Computed values

With PBEsol ΔSCF on r²SCAN+rVV10 geometries, we obtain for a surface Cu atom (bonded to 9 Cu, and to 2 C of the adsorbate; 0.1 Å above the adsorbate-free surface's top heavy atom; one of 2 alike) beside reacted LaCp3 (split into C10H10La (on Cu) and C5H5 (on Cu)) on bare Cu(111) (coverage 1.14 per nm²) (remark: its lab check passed, but had no case like this; other products may be lower) a binding energy of the Cu 2p3/2 photoemission line (zero at the Fermi level, calibrated using one measured line) of 932.72 eV and an E<sub>B</sub>(Cu 2p3/2) − E<sub>B</sub>(substrate Cu 2p3/2) of -0.09 eV.